Simulation summary

Te2SO7 (Pmn21) by HSE06+D3 → theoretical band gap 5.0 eV
Y2AgS (R-3m) by r2SCAN → theoretical band gap 0.0 eV